Simulation summary

CdKNaO₂ (C2/m), fixed RbNaCdO₂ cell; B3LYP; lowest Γ-point phonon frequency excluding acoustic modes (imaginary reported as negative) 37.69 cm⁻¹
AgAuIn₂Zr₈ (C2/m), (001) biaxial strain, ε = +2%; PBEsol; lowest Γ-point phonon frequency excluding acoustic modes (imaginary reported as negative) 68.59 cm⁻¹
ordered Zn₀.₅Hg₀.₅SnO₃ (R3); PBEsol; lowest Γ-point phonon frequency excluding acoustic modes (imaginary reported as negative) 63.86 cm⁻¹
GeHfO₈Ti₂ (Cmmm); PBEsol; lowest Γ-point phonon frequency excluding acoustic modes (imaginary reported as negative) -26.57 cm⁻¹
C₅Nb₂Si₂Ta (P3m1); r2SCAN; lowest Γ-point phonon frequency excluding acoustic modes (imaginary reported as negative) 68.19 cm⁻¹
MgNaO₂Rb (C2/c), (001) biaxial strain, ε = -1.5%; PBEsol; lowest Γ-point phonon frequency excluding acoustic modes (imaginary reported as negative) 58.99 cm⁻¹; average electronic part of the relative permittivity 3.109; static refractive index n(0) averaged over directions 1.763
NiV (P2₁/m); PBEsol; lowest Γ-point phonon frequency excluding acoustic modes (imaginary reported as negative) 130.4 cm⁻¹
ordered In₀.₄Ga₀.₆Sb (Imm2); PET-OMat-S (machine-learned potential); lowest Γ-point phonon frequency excluding acoustic modes (imaginary reported as negative) 36.02 cm⁻¹; average κ_L at 300 K 8.163 W/m-K; mean κ_lat of the monoisotopic crystal at T = 300 K 8.215 W/m-K